{"formula": "tetragonal Sn(100) deposited on trigonal ZrSe₂(0001)", "xc": "r2SCAN+rVV10 with HSE06 band edges", "remark": "this method failed a lab check: a barrier's change between two metals on one substrate", "n-SBH [eV]": 0.18, "p-SBH [eV]": 0.66}
{"formula": "Si(001)/SiO₂ interface with roughness and interstitial K", "case": "1.69 x 10^14 cm^-2", "xc": "r²SCAN", "remark": "a nearly equal site gives another shift; a lone dopant may differ; an idealized interface; this method failed its lab check", "segregation energy from bulk Si [eV]": -4.77}
{"formula": "2L-MoS₂", "xc": "r2SCAN+rVV10", "interlayer normal stiffness [GPa/nm]": 74.6, "interlayer sliding stiffness [GPa/nm]": 24.4, "z_min(upper-layer nuclei) − z_max(lower-layer nuclei) [Å]": 3.122}
{"formula": "V2Ga5 on O-terminated diamond(111)", "xc": "r²SCAN", "interfacial energy γ [J/m^2]": -3.97}
{"formula": "LaLuO3/SrSnO3 on PbSnO3(001)", "xc": "a dielectric-dependent hybrid with spin–orbit coupling", "remark": "this method failed a lab check: barrier for electrons", "conduction-band offset (second layer minus the first layer) [eV]": -3.416}
{"formula": "R-3m GeSb2Te4(0001) on I-42d AgInSe2(101)", "xc": "r2SCAN+rVV10", "work per unit area to separate the interface into two free surfaces [J/m^2]": 0.25, "smallest cross-interface atomic separation [Å]": 2.97, "interface dipole barrier [eV]": -0.35}
{"formula": "cubic YZn(100) on NaCl-type LiH(100)", "xc": "r2SCAN+rVV10", "smallest cross-interface atomic separation [Å]": 1.81, "interface dipole barrier [eV]": 1.53}
{"formula": "CuZn(110) on Ta2O5(111) (B-type pentoxide structure)", "xc": "r2SCAN+rVV10 with HSE06 band edges", "n-SBH [eV]": 1.27}
{"formula": "cubic ScSb(100) deposited on orthorhombic RuSb₂(101)", "xc": "r2SCAN+rVV10 with HSE06 band edges", "remark": "this method failed a lab check: a barrier's change between two metals on one substrate", "n-SBH [eV]": 0.15, "p-SBH [eV]": 0.37}
{"formula": "ZrNi₃–AlN(0001) interface", "xc": "r²SCAN", "interfacial energy γ [J/m^2]": 1.94}
{"formula": "hexagonal MnBi(10-10) on cubic TiPtSn(110)", "xc": "r2SCAN+rVV10", "remark": "this method failed a lab check: work of separation", "work per unit area to separate the interface into two free surfaces [J/m^2]": 2.15}
{"formula": "amorphous Al₀.₉Sr₀.₁O₁.₄₅ deposited on Si", "xc": "dielectric-dependent PBE0", "remark": "a learned potential made the glass; this method failed its lab check", "theoretical insulator band gap [eV]": 7.158}
{"formula": "CaSi–Si(111) interface, with segregated Se", "xc": "r2SCAN with HSE06 band edges", "remark": "this method failed its lab check", "n-SBH [eV]": 0.76, "p-SBH [eV]": 0.36}
{"formula": "cubic CoSi(100) on tetragonal SrHCl(001)", "xc": "r2SCAN+rVV10", "remark": "this method failed a lab check: work of separation", "work per unit area to separate the interface into two free surfaces [J/m^2]": 0.38}
{"formula": "hexagonal LaCu₂(10-11) on orthorhombic AlInN₂(010) [wurtzite (10-10)]", "xc": "r2SCAN+rVV10", "smallest cross-interface atomic separation [Å]": 2.26, "interface dipole barrier [eV]": -1.11}
{"formula": "Ti₂AlC–SiGe(110) interface", "xc": "r2SCAN with HSE06 band edges", "remark": "this method failed its lab check", "n-SBH [eV]": 0.43, "p-SBH [eV]": 0.61}
{"formula": "KCl(110)–Au(111) interface", "xc": "r2SCAN+rVV10", "interface spacing [Å]": 2.96}
{"formula": "largely disordered Zr₃Ca electrode on amorphous Al₂O₃, with 4.5 interfacial O atoms per nm²", "xc": "r2SCAN with HSE06 band edges", "remark": "a learned potential made the glass; doubtful", "p-SBH [eV]": 5.06}
{"formula": "crystalline Cu₃Ti electrode on amorphous HfO₂", "xc": "r2SCAN with HSE06 band edges", "remark": "a learned potential made the glass; doubtful", "p-SBH [eV]": 3.982}
{"formula": "amorphous Ta₀.₈Zr₀.₂O₂.₄ deposited on GaN", "xc": "dielectric-dependent PBE0", "remark": "a learned potential made the glass", "theoretical insulator band gap [eV]": 5.563}
{"formula": "C49 ZrSi₂(010) on cubic TiIr₃(100)", "xc": "r2SCAN+rVV10", "work per unit area to separate the interface into two free surfaces [J/m^2]": 6.71, "smallest cross-interface atomic separation [Å]": 2.43, "ΔΦ (film relative to the substrate) [eV]": 0.23}
{"formula": "MoS₂ monolayer contacted by Hf(0001)", "xc": "r2SCAN+rVV10", "unrelaxed work of adhesion [J/m^2]": 3.308, "interface distance d [Å]": 1.769, "contact work function [eV]": 4.566, "change in vacuum level upon adsorption of the 2D material [eV]": 0.370}
{"formula": "tetragonal HgCdTe₂(100) [zincblende (110)] on monoclinic Pb₂O₃(100)", "xc": "r2SCAN+rVV10 with HSE06 band edges", "valence-band offset (film minus the substrate) [eV]": 1.79, "conduction-band offset (film minus the substrate) [eV]": 0.24}
{"formula": "α-Ge₃N₄(10-10) on cubic GeTe(110)", "xc": "r2SCAN+rVV10 with HSE06 band edges", "valence-band offset (film minus the substrate) [eV]": -1.81, "conduction-band offset (film minus the substrate) [eV]": 1.73}
{"formula": "SrSn₀.₇₅Ti₀.₂₅O₃–PbTiO₃ heterointerface grown on PbTiO₃(001)", "xc": "a dielectric-dependent hybrid with spin–orbit coupling", "valence-band offset (first layer minus the second layer) [eV]": -1.581, "theoretical Eg(first layer) [eV]": 5.407, "theoretical Eg(second layer) [eV]": 2.467}
{"formula": "crystalline VAlN2 on amorphous ZrO2 with 2 O/nm² between them", "xc": "r2SCAN with HSE06 band edges", "remark": "a learned potential made the glass; doubtful", "p-SBH [eV]": 3.728}
{"formula": "Nb₆C₅–β-Ga₂O₃(100) interface", "xc": "r²SCAN", "interfacial energy γ [J/m^2]": 0.53}
{"formula": "amorphous Al₀.₅Si₀.₅O₁.₀₇N₀.₄₆ deposited on GaN", "xc": "r2SCAN with hybrid band edges", "remark": "a learned potential made the glass; this method failed a lab check: barrier for electrons", "conduction-band offset ΔEc (barrier for electrons) [eV]": 2.838}
{"formula": "cubic LuMg(110) on orthorhombic Pt₃Ge₂(100)", "xc": "r2SCAN+rVV10", "work per unit area to separate the interface into two free surfaces [J/m^2]": 3.81, "smallest cross-interface atomic separation [Å]": 2.62, "ΔΦ (film relative to the substrate) [eV]": -1.16}
{"formula": "bcc Nb(110) deposited on columbite MgNb₂O₆(100)", "xc": "r2SCAN+rVV10 with HSE06 band edges", "remark": "this method failed a lab check: a barrier's change between two metals on one substrate", "n-SBH [eV]": 0.76, "p-SBH [eV]": 4.42}
{"formula": "PtRu electrode on amorphous HfSiO₄", "xc": "r²SCAN", "remark": "a learned potential made the glass; this method failed a lab check: effective work function on HfO₂", "EWF [eV]": 5.153}
{"formula": "cubic Y₂O₃(110) on cubic In₂O₃(110)", "xc": "r2SCAN+rVV10 with HSE06 band edges", "valence-band offset (film minus the substrate) [eV]": -0.36, "conduction-band offset (film minus the substrate) [eV]": 2.71}